Simulation summary

1. Gd3CSb (Pm-3m): PET-OMat-S (machine-learned potential) lowest optical-branch frequency at the BZ center (negative for an imaginary mode) 80.99 cm-1
2. AlNbO4 (Pbcn): PBEsol lowest optical-branch frequency at the BZ center (negative for an imaginary mode) 94.74 cm-1, mean high-frequency relative permittivity 5.523, isotropically averaged refractive index n(λ → ∞) 2.350
3. Mg3CdF8 (Pmmm), same cell size and shape as Mg3ZnF8: SevenNet-l3i5+D3(BJ) (machine-learned potential) lowest optical-branch frequency at the BZ center (negative for an imaginary mode) -107.4 cm-1
4. CdZnS2 (P3m1): PBEsol lowest optical-branch frequency at the BZ center (negative for an imaginary mode) 35.46 cm-1
5. hafnium germanate (Cmmm), -1.5% equibiaxial strain in (001): SevenNet-l3i5 (machine-learned potential) lowest optical-branch frequency at the BZ center (negative for an imaginary mode) 131.8 cm-1
6. RuFeS4 (P2/m): LDA lowest optical-branch frequency at the BZ center (negative for an imaginary mode) 185.8 cm-1
7. monoclinic gallium sesquisulfide: PBE lowest optical-branch frequency at the BZ center (negative for an imaginary mode) 69.65 cm-1
8. anatase (titania), uniaxial strain ∥ [001]: -1.2%: PET-MAD-S 1.6 (machine-learned potential) lowest optical-branch frequency at the BZ center (negative for an imaginary mode) 116.4 cm-1
9. rhodium monotelluride (P6_3/mmc): PBEsol lowest optical-branch frequency at the BZ center (negative for an imaginary mode) 80.09 cm-1
10. calcium iodide (Pnnm): r2SCAN+D4 lowest optical-branch frequency at the BZ center (negative for an imaginary mode) 34.97 cm-1, mean high-frequency relative permittivity 3.602, isotropically averaged refractive index n(λ → ∞) 1.898 [expt.: CaI2 (P-3m1): refractive index = 1.8 (at 410 nm)]
11. wurtzite indium(III) arsenide (P6_3mc): r2SCAN+D4 lowest optical-branch frequency at the BZ center (negative for an imaginary mode) 40.50 cm-1
12. Sr2H2ClBr (P4mm), under 12 GPa: PBEsol lowest optical-branch frequency at the BZ center (negative for an imaginary mode) 109.5 cm-1, mean high-frequency relative permittivity 4.361, isotropically averaged refractive index n(λ → ∞) 2.088, birefringence (n_e − n_o) 0.014
13. Ba2ZrSnO6 (P4/mmm): PBE lowest optical-branch frequency at the BZ center (negative for an imaginary mode) 79.22 cm-1, mean high-frequency relative permittivity 4.762, isotropically averaged refractive index n(λ → ∞) 2.182, birefringence (n_e − n_o) 0.009
14. InGaPSb (Pmm2), -0.8% equibiaxial strain in (001): CHGNet 0.3.0 (machine-learned potential) (remark: doubtful: it relaxed to a cell whose proportions differ from the given one's by over 8%) lowest optical-branch frequency at the BZ center (negative for an imaginary mode) 41.61 cm-1
15. HfWSiPd (Pmmm), at 2.5 GPa: SevenNet-l3i5 (machine-learned potential) (remark: doubtful: it relaxed to a cell whose proportions differ from the given one's by over 8%) lowest optical-branch frequency at the BZ center (negative for an imaginary mode) 75.05 cm-1
16. SnSi3 (R3m): PET-OMAD-S (machine-learned potential) lowest optical-branch frequency at the BZ center (negative for an imaginary mode) 63.21 cm-1